Simulation summary

trigonal Fe2Co3Ge (P-3m1), neutral Co vacancy (next to 5 Fe and 3 Ge), 36-atom cell, from the pure elements by PBEsol (remark: doubtful) -> formation energy 0.69 eV